amorphous InGaZnO4 with a low mass density of 5.53 g cm⁻³, In atom (bonded to 5 O; to 4 O without the defect; 3.88 Å from the defect) at interstitial H (charge -1; as a hydroxyl; nearest metals Zn at 2.3 Å, In at 2.6 Å, Zn at 2.9 Å, In at 2.9 Å and Ga at 2.9 Å) by r²SCAN (remark: not checked against measurements; a learned potential made the glass; metals trap two of the electrons, and in HSE06 such forms are almost never as stable as charge +1; without the cell's charged background, about 0.2 eV higher per unit of positive charge; with the core hole its sign may differ) → In 1s BE shift (initial state only) vs. mean In BE of the defect-free film -0.11 eV, initial-state In 1s core-level shift (CLS) from the same atom's binding energy in the pristine structure -0.28 eV